Computed values

cobalt disilicide in Fm-3m, Co-site Re, rich limits set by the pure elements or spontaneous vacancies, ignoring other compounds; optB86b-vdW on r²SCAN geometries (remark: not checked against measurements); dissolution energy of Re from bulk Re (Co-rich): 2.45 eV; dissolution energy of Re from bulk Re (Si-rich): 1.10 eV
an extra Ge atom in amorphous La2O3, charge +3, Fermi level at mid-gap, mean over cells' lowest sites; PBEsol on r²SCAN geometries (remark: not checked against measurements; a learned potential made the glass; an electronic state is unsure; the glass settled further in some cells; this method may prefer other sites); E_sol vs. bulk Ge: 0.40 eV; solution energy with a gas-phase Ge atom as reference: -3.75 eV
tantalum hemicarbide in P-3m1, Ta-site Be; DFT (r2SCAN) (remark: not checked against measurements); heat of solution of beryllium (references: bulk Be and bulk Ta): 3.34 eV
titanium monocarbide in Fm-3m, C-site In; RPBE on r²SCAN geometries (remark: not checked against measurements); In impurity formation energy, referenced to bulk In and diamond: 6.08 eV
InGaZnO4 (amorphous), one Ar atom, at one cell's lowest site, centred 1.12 Å from the nearest atom of the undisturbed glass, closest contact Ar to O 2.69 Å; rev-vdW-DF2 on r²SCAN+rVV10 geometries (remark: not checked against measurements; a learned potential made the glass; bonds of the glass change); solution energy (relative to the free gas, negative if bound): 1.66 eV
nickel disilicide in Fm-3m, Si-site Ta; RPBE on r²SCAN geometries (remark: not checked against measurements); heat of solution of tantalum (references: bulk Ta and bulk Si): 0.72 eV
tantalum mononitride in P-62m, bound B–vacancy pair, with the vacancy on the N site,, B next to 5 Ta, including the vacancy's formation, B taken from B2H6 with release of H2, removed N referred to the pure element; r²SCAN+rVV10 on rescaled r²SCAN geometries (remark: not checked against measurements); E_sol (no ZPE): 2.58 eV; solution energy including r2SCAN zero-point energy: 2.27 eV
platinum dialuminide in Fm-3m, Pt-site Ag, rich limits set by the pure elements or spontaneous vacancies, ignoring other compounds; PBEsol on r²SCAN geometries (remark: not checked against measurements); dissolution energy of Ag from bulk Ag (Pt-rich): 2.41 eV; dissolution energy of Ag from bulk Ag (Al-rich): -0.18 eV
Ta4N3 in I4/mmm, Be on N's site, vacancy-ordered rock-salt structure, the lowest of the inequivalent sites; DFT (r2SCAN) (remark: not checked against measurements; the ideal crystal is unstable in this method); solution energy of Be relative to bulk Be and N2: 3.86 eV
tungsten carbide in P-6m2, bound Br–vacancy pair, with the vacancy on the W site,, Br next to 6 C and 2 W, including the vacancy's formation, Br taken from HBr with release of H2, removed W referred to the pure element; r²SCAN+rVV10 on rescaled r²SCAN geometries (remark: not checked against measurements); E_sol (no ZPE): 9.90 eV; solution energy including r2SCAN zero-point energy: 9.90 eV
RuAl in Pm-3m, Re on Ru's site; DFT (r2SCAN) (remark: not checked against measurements); heat of solution of rhenium (references: bulk Re and bulk Ru): 1.24 eV
hafnium mononitride in Fm-3m, interstitial Cl atom, most stable site, Cl takes a site of N and pushes that atom out, Cl next to 4 N and 6 Hf, host N displaced off the lattice sites, Cl taken from HCl with release of H2; r²SCAN+rVV10 on rescaled r²SCAN geometries (remark: not checked against measurements; the small cell strains the interstitial, raising its energy); E_sol (no ZPE): 8.25 eV; solution energy including r2SCAN zero-point energy: 8.27 eV
an extra Au atom in amorphous Si3N4, charge -1, Fermi level at mid-gap, mean over cells' lowest sites; DD-PBE0 on r²SCAN geometries (remark: not checked against measurements; a learned potential made the glass; the guest binds to a flaw of the glass in some cells); solution energy with a gas-phase Au atom as reference: -0.59 eV
an extra Bi atom in amorphous Ti37Al27C36, relaxed from the largest voids, mean over sites; DFT (r2SCAN) (remark: not checked against measurements; a learned potential made the glass; an estimate, as the glass settled further at some sites); E_sol vs. bulk Bi: 2.06 eV
extra W atom in OSG (SiCOH) with a CH3:Si ratio of 1:3, charge 0, mean over cells' lowest sites; HSE06 on r²SCAN geometries (remark: not checked against measurements; the glass is a bond-switching model); solution energy with a gas-phase W atom as reference: -2.27 eV
Rh interstitial in a-Sc2O3, charge -1, Fermi level at mid-gap, mean over cells' lowest sites; r²SCAN+rVV10 on r²SCAN geometries (remark: not checked against measurements; a learned potential made the glass; the glass settled further in some cells); E_sol vs. bulk Rh: 2.98 eV; solution energy with a gas-phase Rh atom as reference: -2.81 eV
interstitial Ni in 42% H a-SiC:H, charge -1, Fermi level at mid-gap, mean over cells' lowest sites; HSE06 on r²SCAN geometries (remark: not checked against measurements; the glass is a bond-switching model); solution energy with a gas-phase Ni atom as reference: -1.79 eV
In interstitial in a-LaAlO3, charge +1, Fermi level at mid-gap, mean over cells' lowest sites; HSE06 on r²SCAN geometries (remark: not checked against measurements; a learned potential made the glass); solution energy with a gas-phase In atom as reference: -1.06 eV
zirconium monocarbide in Fm-3m, Zr-site Ag, rich limits set by the pure elements or spontaneous vacancies, ignoring other compounds; optB86b-vdW on r²SCAN geometries (remark: not checked against measurements); dissolution energy of Ag from bulk Ag (Zr-rich): 6.47 eV; dissolution energy of Ag from bulk Ag (C-rich): 5.29 eV
K interstitial in a-TaB2, relaxed from the largest voids, mean over sites; PBEsol on r²SCAN geometries (remark: not checked against measurements; a learned potential made the glass); E_sol vs. bulk K: 4.90 eV
an extra Ir atom in amorphous Zn2SiO4, charge 0, mean over cells' lowest sites; PBEsol on r²SCAN geometries (remark: not checked against measurements; a learned potential made the glass; charge or spin leaves the guest in some cells; this method may prefer other sites); E_sol vs. bulk Ir: 3.16 eV; solution energy with a gas-phase Ir atom as reference: -5.22 eV
amorphous HfO2, one triplet O2 molecule, at one cell's lowest site, centred 1.98 Å from the nearest atom of the undisturbed glass, closest contact O to O 2.16 Å; PBE0-D3(BJ) on r²SCAN+rVV10 geometries (remark: not checked against measurements; a learned potential made the glass; the search can miss sites where the gas takes an electron or reacts; the gas is partly an ion, which semilocal DFT favours; some of the gas's spin passes to the glass); solution energy (relative to the free gas, negative if bound): 1.76 eV
nickel monosilicide in Pnma, Si-site Be, rich limits set by the pure elements or spontaneous vacancies, ignoring other compounds; optB86b-vdW on r²SCAN geometries (remark: not checked against measurements); dissolution energy of Be from bulk Be (Ni-rich): -0.58 eV; dissolution energy of Be from bulk Be (Si-rich): 0.40 eV
Sc2O3 (amorphous), one Ar atom, at one cell's lowest site, centred 2.06 Å from the nearest atom of the undisturbed glass, closest contact Ar to O 2.53 Å; PBE0-D3(BJ) on r²SCAN+rVV10 geometries (remark: not checked against measurements; a learned potential made the glass; bonds of the glass change); solution energy (relative to the free gas, negative if bound): 2.41 eV
nickel monoaluminide in Pm-3m, Ni-site Cr, rich limits set by the pure elements or spontaneous vacancies, ignoring other compounds; RPBE on r²SCAN geometries (remark: not checked against measurements); dissolution energy of Cr from bulk Cr (Ni-rich): 1.61 eV; dissolution energy of Cr from bulk Cr (Al-rich): 0.57 eV
titanium disilicide in Cmcm, interstitial S atom, most stable site, S taken from S2 gas; RPBE on rescaled r²SCAN geometries (remark: not checked against measurements); E_sol (no ZPE): 4.17 eV; solution energy including r2SCAN zero-point energy: 4.23 eV
hafnium diboride in P6/mmm, Hf-site vanadium, rich limits set by the pure elements or spontaneous vacancies, ignoring other compounds; optB86b-vdW on r²SCAN geometries (remark: not checked against measurements; may not be converged with the cell's size); dissolution energy of V from bulk V (Hf-rich): 1.68 eV; dissolution energy of V from bulk V (B-rich): -1.44 eV
hafnium monocarbide in Fm-3m, Hf-site Ir, rich limits set by the pure elements or spontaneous vacancies, ignoring other compounds; DFT (r2SCAN) (remark: not checked against measurements); dissolution energy of Ir from bulk Ir (Hf-rich): 3.82 eV; dissolution energy of Ir from bulk Ir (C-rich): 2.38 eV
extra Co atom in organosilicate glass (SiCOH) whose bridges are one-quarter CH2, charge +2, Fermi level at mid-gap, mean over cells' lowest sites; r²SCAN+rVV10 on r²SCAN geometries (remark: not checked against measurements; the glass is a bond-switching model); E_sol vs. bulk Co: 4.92 eV; solution energy with a gas-phase Co atom as reference: 0.02 eV
amorphous In2O3, one H2 molecule, at one cell's lowest site, centred 2.63 Å from the nearest atom of the undisturbed glass, closest contact H to O 2.37 Å; r²SCAN+rVV10 (remark: not checked against measurements; a learned potential made the glass; for the intact gas, which may also react with the glass); solution energy (relative to the free gas, negative if bound): -0.09 eV; zero-point energy (ZPE) contribution to the energy of solution: 0.12 eV
RuTi in Pm-3m, Ti-site Pd; DFT (r2SCAN) (remark: not checked against measurements; may not be converged with the cell's size); heat of solution of palladium (references: bulk Pd and bulk Ti): 2.44 eV
V2AlC in P63/mmc, Sb on Al's site; optB86b-vdW on r²SCAN geometries (remark: not checked against measurements); heat of solution of antimony (references: bulk Sb and bulk Al): 0.67 eV